First-principles data

- model SiOCH: methylated a-SiO2, 2.8 Si-CH3 nm⁻², 1.4 OH nm⁻², tris(tert-butoxy)(hydroxy)silane adsorbed on a full inhibitor layer of (dimethylamino)trimethylsilane (bound by SiMe3(NMe2) + H* → SiC3H9* + C2H7N; 0.7 per nm²), 1.45 nm² supercell: rev-vdW-DF2//r²SCAN+rVV10 (remark: not checked against measurements; one patch of a glass that a learned potential made; the slab may have a lower form) adsorption energy for molecular (undissociated) adsorption, negative if favorable -0.87 eV
- TiN(111), with a full layer of O in the places of the next N, and H on one O in three, H2 adsorbed on a full inhibitor layer of trimethoxy(propyl)silane (bound by Si(nPr)(OMe)3 + H* → SiC5H13O2* + CH4O; 1.8 per nm²), 1.62 nm² cell: rev-vdW-DF2//r²SCAN+rVV10 (remark: r2SCAN+rVV10 missed its lab check on layers' densities and losses) adsorption energy for molecular (undissociated) adsorption, negative if favorable -0.10 eV
- a-HfO2 (6.7 OH/nm²), tris(acetylacetonato)ruthenium adsorbed, 2.39 nm² supercell: rev-vdW-DF2//r²SCAN+rVV10 (remark: not checked against measurements; one patch of a glass that a learned potential made) adsorption energy for molecular (undissociated) adsorption, negative if favorable -1.19 eV
- clean W(110) surface, AlCl3 adsorbed on a full inhibitor layer of butanethiol (bound by BuSH → C4H9S* + ½ H2; 6.1 per nm²), less one molecule per cell,, 1.48 nm² supercell: rev-vdW-DF2//r²SCAN+rVV10 (remark: not checked against measurements; it binds more strongly between the inhibitors; the reference layer relaxed to a lower form) adsorption energy for molecular (undissociated) adsorption, negative if favorable -0.41 eV
- clean Cu(111) surface, tricarbonyl(1,3-cyclohexadiene)ruthenium adsorbed on a full inhibitor layer of butanethiol (bound by BuSH → C4H9S* + ½ H2; 6.1 per nm²), less one molecule per cell,, 1.48 nm² supercell: optB88-vdW//r²SCAN+rVV10 (remark: not checked against measurements) adsorption energy for molecular (undissociated) adsorption, negative if favorable -0.80 eV
- 1 ML H(fcc)/Ru(0001), bis(cyclopentadienyl)ruthenium adsorbed, 1.01 nm² supercell: rev-vdW-DF2//r²SCAN+rVV10 (remark: not checked against measurements) adsorption energy for molecular (undissociated) adsorption, negative if favorable -0.52 eV
- clean Mo(110) surface, Mo(CO)6 adsorbed on a full inhibitor layer of acetic acid (bound by AcOH → C2H3O* + O* + ½ H2; 3.9 per nm²), 1.54 nm² supercell: r²SCAN+rVV10 (remark: not checked against measurements) adsorption energy for molecular (undissociated) adsorption, negative if favorable -0.58 eV